DFT results

At the r2SCAN+rVV10 level, an isolated slab with 3 metal-atom layers built from bulk antipolar Pbca HfO2 in the (100) orientation (pristine surface, indexed using lattice parameters 10.0, 5.2 and 5.0 Å) (remark: the same calculation in HSE06 missed its lab check; it may have no barrier to the lower form; only metastable; the k-mesh can miss a band edge) shows an ionisation energy (from the bulk band edge, face with the higher vacuum level) of 8.09 eV and an ionisation energy (from the bulk band edge, face with the lower vacuum level) of 7.85 eV.
According to one-shot HSE06 on r2SCAN+rVV10 orbitals and geometries, a free-standing Hf0.5Zr0.5O2 slab (parent phase: polar orthorhombic Pca21, orientation: (001), cation layers: 6) (polar direction c, Hf/Zr/Hf/Zr plane sequence, per 26 Å² cell the positive face gains 1 F⁻ and the negative face has as many O replaced with F) (remark: this method missed its lab check; the k-mesh can miss a band edge) has an ionisation energy (from the bulk band edge, polarization's positive face) of 7.52 eV and an ionisation energy (from the bulk band edge, polarization's negative face) of 8.45 eV.
At the r2SCAN+rVV10 level, a free-standing ZrO2 slab (parent phase: monoclinic P21/c, orientation: (011), cation layers: 8) (no adsorbates) (remark: the same calculation in HSE06 missed its lab check; the k-mesh can miss a band edge) shows an ionisation energy (from the bulk band edge, mean of both faces) of 6.29 eV.